Simulation summary

According to DFT (r2SCAN), La2Rh4Sb3 in Cmce has a formation energy of -0.87 eV/atom.

According to DFT (r2SCAN), La2Rh2Zn in Immm has a mean Bader basin volume (La) of 22.2 Å³, a mean Bader basin volume (Rh) of 23.7 Å³ and a mean Bader basin volume (Zn) of 17.8 Å³.

At the r²SCAN+rVV10 level, Ba2ScZrS6 in P2_1/c shows a formation energy of -2.07 eV/atom.

At the DFT (r2SCAN) level, CrMn2Zn in Fm-3m shows a reflectance (450 nm) of 42 %, a reflectance (550 nm) of 39 %, a reflectance (633 nm) of 30 % and a reflectance (650 nm) of 34 %.

At the DFT (r2SCAN) level, Y3Zn3Ge2 in Cmcm shows a resistivity times mean free path along worst axis of 39.7 ×10⁻¹⁶ Ω m².

At the r²SCAN+U level, CuAm2(SO4)2(TeO3)2 in P-1 shows an other spins edge below the valence band top of 1.39 eV and an other spins edge above the conduction band bottom of 2.39 eV.

At the r²SCAN+rVV10 level, HgNpSnCl6 in P312 shows a magnetisation of 0.11 T.

Experimentally, HgS (red HgS, P3121) has a band gap of 2.1 eV. According to hybrid DFT (HSE06), HgS (mercury sulfide) in Pm-3n has a calculated least direct gap of 0.68 eV, a calculated band gap with spin-orbit coupling of 0.65 eV and a calculated least direct gap with spin-orbit coupling of 0.65 eV.

According to DFT (r2SCAN), Rb2KIrF6 in C2/m has a distance to the next valence band of 0.00 eV.

According to DFT (r2SCAN), NiRhIr6 in P4/mmm has a sizes of spin moments (with spin-orbit coupling, Ni) of 0.76 μB.

According to r²SCAN+U, Na2Ce2Cl7 in Imm2 has an electron mass (along c) of 49 m_e.

According to r²SCAN shifted to the HSE06 gap, SrGeF6 in R-3 has a refractive index at long wavelengths of 1.40, an electronic permittivity of 1.97, a refractive index at 589 nm of 1.41, a birefringence at long wavelengths of 0.002, a birefringence at 589 nm of 0.002 and a Abbe number of 110.

According to DFT (r2SCAN), BiCuSnS4 in Imma has a shear modulus of 27.2 GPa, a Young's modulus of 72.0 GPa, a Poisson ratio of 0.32, a density of 5.46 g/cm³, a hydrostatic bulk modulus of 67.6 GPa and a universal anisotropy index of 0.27.

According to DFT (r2SCAN), Ta2MoSi2 in P4/mbm has a nearest neighbours (Si–Si) of 2.41 Å, a nearest neighbours (Mo–Si) of 2.57 Å and a nearest neighbours (Ta–Si) of 2.57 Å.

According to DFT (r2SCAN), SrPtAu in Imma has a permittivity at 633 nm (ε1) of -8.4 and a permittivity at 633 nm (ε2) of 19.

At the r²SCAN+U level, CaYMn2O6 in Pmn21 shows a mean Bader charge (Ca) of 1.60 e, a mean Bader charge (Y) of 2.25 e, a mean Bader charge (Mn) of 1.90 e and a mean Bader charge (O) of -1.28 e.

At the r²SCAN+rVV10 level, Cs3Tb2YTe6 in C2/m shows an electron density of states mass of 1.2 m_e, an effective density of conduction states at 300 K of 3.3e+19 per cm³, a distance to the next conduction band of 0.28 eV, a hole mass of 0.53 m_e, a hole density of states mass of 1.1 m_e and an effective density of valence states at 300 K of 2.9e+19 per cm³.

According to DFT (r2SCAN), Sc2Pd2Al3 in C2/m has a mean Bader charge (Sc) of 1.56 e, a mean Bader charge (Pd) of -2.85 e and a mean Bader charge (Al) of 0.86 e.

According to r²SCAN+U, MgNi2O3(O2) in Cmcm has a magnetic moment of 0.00 μB/atom.

According to DFT (r2SCAN), EuSnTeO6 in P312 has a largest spin moment within a sphere of 6.59 μB.

At the r²SCAN+rVV10 level, BaMnSe3 in P6_3/mmc shows a volume of 25.0 Å³/atom.

According to r²SCAN shifted to the HSE06 gap + SOC, LiGaPo2 in I-42d has a refractive index at 589 nm (across c) of 3.21 and a refractive index at 589 nm (along c) of 3.12.

According to DFT (r2SCAN), RbK2NpF6 in P2_1/c has an electron effective mass of 0.58 m_e.

According to r²SCAN+U shifted to the HSE06 gap, Ca2TaWO6 in P2_1/c has a calculated onset above band gap of 0.15 eV, an onset of direct absorption at 10 per μm of 2.44 eV, a direct absorption at 589 nm of 1.5 per μm and an efficiency of an ideal solar cell 0.5 μm thick by direct absorption of 19.2 %.